Task: estimate the r2SCAN+rVV10 result for the reaction Nb-O + H2O → Nb-OH + H-O of one molecule with one Nb-O bond in Nb2O5 (amorphous) (before the molecule arrives, at one 1.88 Å bond selected for its low-energy transition state, attacked Nb coordinated to 5 O, leaving O to 2 Nb at 99° to that bond) (remark: a learned potential made the glass).
Answer: Bader charge of the attacked Nb 2.70 e and Bader charge of the leaving O -1.07 e

Q: What does scalar-relativistic r2SCAN give for a single gas-phase pair of neutral He and Cl atoms (lowest-lying state found, central collision (b = 0), energy in the centre-of-mass frame) (remark: not checked against measurements)?
A: The distance of closest approach (at 1000 eV) is 0.1831 Å and the distance of closest approach (at 3000 eV) is 0.0928 Å.